Computed values

At the PBEsol level, the (10-10) surface of Hf6GeAs2 (space group P-62m) (12.4 Å film) shows a surface energy γ of 1.8 J/m2.

According to LDA, intermetallic Au2Ag(100) (space group No. 62) (8.7 Å film) (remark: doubtful: it includes the strain energy of another functional's geometry) has a surface energy γ of 1.4 J/m2.

According to HSE06, the (001) face of strontium ruthenium germanide SrRu2Ge2 (space group No. 70) (9.7 Å film) (remark: doubtful: it includes the strain energy of another functional's geometry) has a surface energy γ of 2.2 J/m2.

According to HISS, the (010) surface of Ca2HfPbO6 (space group P21/c) (11.6 Å film) (remark: doubtful: it includes the strain energy of another functional's geometry) has a surface energy γ of 1.3 J/m2.

At the r2SCAN+rVV10 level, the (001) surface of PbSeO4 (space group P21/c) (3.5 Å film) shows a surface energy γ of 0.4 J/m2.

According to PET-OMat-S (machine-learned potential), the (001) surface of EuIrSn2 (space group Cmcm) (15.0 Å film) has a surface energy γ of 0.9 J/m2.

At the LDA level, the (11-20) face of lead cadmium tin selenide Pb2Cd2SnSe5 (space group No. 166) (4.2 Å film) (remark: doubtful: it includes the strain energy of another functional's geometry) shows a surface energy γ of 0.4 J/m2.

According to r2SCAN, AuSbTe(110) (space group No. 15) (8.4 Å film) has a surface energy γ of 0.2 J/m2.

According to r2SCAN+rVV10, intermetallic V10Mn(100) (space group No. 12) (20.6 Å film) has a surface energy γ of 3.3 J/m2.

At the PBEsol level, intermetallic VAl12(001) (space group No. 204) (3.8 Å film) shows a surface energy γ of 1.3 J/m2.

According to LDA, intermetallic Nb4VSn2(10-11) (space group No. 166) (8.0 Å film) (remark: doubtful: it includes the strain energy of another functional's geometry) has a surface energy γ of 2.6 J/m2.

According to r2SCAN+SOC, intermetallic Ta6RhPt5(001) (space group No. 71) (11.8 Å film) (remark: doubtful: it includes the strain energy of another functional's geometry) has a surface energy γ of 2.8 J/m2.

According to r2SCAN+SOC, the (100) surface of CaZnPtGe2 (space group I-4m2) (4.2 Å film) has a surface energy γ of 0.9 J/m2.

According to r2SCAN+SOC, the (010) face of yttrium carbide Y3C (space group No. 71) (5.0 Å film) (remark: doubtful: it includes the strain energy of another functional's geometry) has a surface energy γ of 0.9 J/m2.

At the PBEsol level, the (110) face of iridium gallium germanide IrGaGe2 (space group No. 63) (10.7 Å film) shows a surface energy γ of 1.4 J/m2.

At the r2SCAN level, the (010) face of indium gallium arsenide InGa4As5 (space group No. 8) (6.1 Å film) shows a surface energy γ of 0.7 J/m2.